Simulation summary

Compound, Symmetry, System, Theory, Height above the unrelaxed step edge [Å], Offset from the unrelaxed step edge towards the lower terrace [Å], Shortest Pb-Cu distance [Å]
Cu, Fm3̄m, "lead impurity atom on the (111) facet, Pb adsorbed against a close-packed step (type B, triangular microfacet), adatom spacing 7.6 Å along the step, unreconstructed vicinal (332) with 11.7 Å terraces", GGA-PBEsol, 0.23, 2.35, 2.72